Computed values

According to optB88-vdW//rev-vdW-DF2, the reaction SiI3OC(CH3)(CHC(CH3)(O))* → acac* + SiI3* on Co/Si-terminated CoSi(100) (acac: acetylacetonate) (remark: the same calculation in rev-vdW-DF2 missed its lab check; only an estimate, as no saddle converged; further bonds break past the saddle) has an ETS relative to the gas-phase reactant of -2.22 eV.
According to RPBE//rev-vdW-DF2, RhCl(CO)₂(a) → Rh(CO)₂(a) + Cl(a) on the Rh(111) surface with a preadsorbed boron density of 23.8 atoms/nm² (A = 1.01 nm²) (remark: the layer has a lower arrangement that the search missed; the barrier may be too high, as the path starts above the reactants' lowest state; the saddle has no imaginary mode on a rigid slab; the surface itself rearranges; the layer rearranges into a lower form than its reference) has an ETS relative to the gas-phase reactant of -2.65 eV and a TS energy shift, covered minus clean surface, gas-referenced of -0.93 eV.
According to optB88-vdW//rev-vdW-DF2, RuO₃(a) → RuO₂(a) + O(a) on the Ru(0001) surface with a preadsorbed oxygen density of 9.8 atoms/nm² (A = 1.02 nm²) (remark: the same calculation in rev-vdW-DF2 missed its lab check on clean surfaces' barriers; any barrier to entering the layer is left out) has an ETS relative to the gas-phase reactant of -2.78 eV.
At the RPBE//rev-vdW-DF2 level, the surface reaction SiCl₄(a) → SiCl₃(a) + Cl(a) on the Si termination of TiSi(210) (unit cell axes b < c < a) shows an ETS relative to the gas-phase reactant of 0.74 eV.
At the r²SCAN+rVV10//rev-vdW-DF2 level, the reaction Ti(N(CH3)2)4* → Ti(N(CH3)2)3* + N(CH3)2* on Si-terminated C54-TiSi2(111) precovered with 8.8 Cl per nm² (A = 1.82 nm²) (remark: the same calculation in rev-vdW-DF2 missed its lab check on clean surfaces' barriers; the surface itself rearranges; the layer rearranges into a higher form than its reference, and a lower one may exist; may include a further rebuilding of the surface; any barrier to entering the layer is left out; only an estimate, as no saddle converged) shows an ETS relative to the gas-phase reactant of -0.51 eV.
According to RPBE//rev-vdW-DF2, the reaction AlH2(acac)* → AlH(acac)* + H* on Ir(111) (acac: acetylacetonate) has an ETS relative to the gas-phase reactant of -2.62 eV.
According to RPBE//rev-vdW-DF2, the decomposition of adsorbed Mo(CO)₆ to adsorbed Mo(CO)₅ and CO over the molybdenum (110) surface with 9.1 preadsorbed CO per square nanometer (A = 1.75 nm²) has an ETS relative to the gas-phase reactant of 1.46 eV and a TS energy shift, covered minus clean surface, gas-referenced of 3.60 eV.
At the RPBE//rev-vdW-DF2 level, the reaction SiI3OC(CH3)(CHC(CH3)(O))* → SiI2OC(CH3)(CHC(CH3)(O))* + I* on Si-terminated NiSi2(111) shows an ETS relative to the gas-phase reactant of 0.43 eV.
At the r²SCAN+rVV10//rev-vdW-DF2 level, Al(iPr-amd)I2* dissociation on Al/Co-terminated CoAl(110) (forming AlI₂* + iPr-amd*) (iPr-amd: N,N'-diisopropylacetamidinate) (remark: the same calculation in rev-vdW-DF2 missed its lab check; only an estimate, as no saddle converged; the slab's lower magnetic state isn't used; further bonds break past the saddle) shows an ETS relative to the gas-phase reactant of -0.15 eV.
According to r²SCAN+rVV10//rev-vdW-DF2, the elementary step CO₂* + * → CO* + O* on NbSi₂(10-12) with Si termination (remark: the same calculation in rev-vdW-DF2 missed its lab check) has an ETS relative to the gas-phase reactant of -0.49 eV.
At the RPBE//rev-vdW-DF2 level, the reaction SiBr2Cl2* → SiBrCl2* + Br* on Si-terminated hexagonal MoSi2(10-11) (remark: the surface itself rearranges) shows an ETS relative to the gas-phase reactant of 1.20 eV.
At the RPBE//rev-vdW-DF2 level, the elementary step SiCl₃N(CH₃)₂* → SiCl₂N(CH₃)₂* + Cl* at the Ni/Si-terminated (111) surface of NiSi (remark: the saddle is mainly another motion than the bond's breaking) shows an ETS relative to the gas-phase reactant of 1.06 eV.
According to RPBE//rev-vdW-DF2, splitting of BH₂OC(CH₃)(CHC(CH₃)(O))* on Cu(111) into co-product adsorbates acetylacetonate (acac*) and BH₂* (acac: acetylacetonate) has an ETS relative to the gas-phase reactant of 2.26 eV.
At the RPBE//rev-vdW-DF2 level, the reaction SiCl3I* → SiCl3* + I* on Si-terminated IrSi(011) (axes b < a < c) shows an ETS relative to the gas-phase reactant of 0.75 eV.
According to optB88-vdW//rev-vdW-DF2, the reaction AlH2(acac)* → AlH2* + acac* on Al-terminated θ-CuAl2(001) (acac: acetylacetonate) (remark: the same calculation in rev-vdW-DF2 missed its lab check; DFT didn't follow the whole path) has an ETS relative to the gas-phase reactant of -1.33 eV.